compound & space group & system & method & result \\
\hline
monoclinic Cr$_{5}$Te$_{6}$Se$_{2}$ & C2/m & - & PBEsol+DMFT & largest lasting moment of a d shell in the paramagnet 3.182 μB; largest instantaneous moment of a d shell 3.430 μB \\
cubic Co$_{2}$NiAl & Fm-3m & uniaxially strained by +1.6% along [111], zero transverse strain & PBEsol+DMFT & largest lasting moment of a d shell in the paramagnet 0.582 μB; largest instantaneous moment of a d shell 1.475 μB; mass enhancement of the quasiparticles 2.028 \\
hcp Ru & - & +3.38% shear, axes [1-100] and [0001] & PBEsol+DMFT & largest lasting moment of a d shell in the paramagnet 0.052 μB; largest instantaneous moment of a d shell 1.585 μB; mass enhancement of the quasiparticles 1.185 \\
rhombohedral TlRhS$_{2}$ & R3m & - & PBEsol+DMFT & largest lasting moment of a d shell in the paramagnet 0.011 μB; largest instantaneous moment of a d shell 1.173 μB \\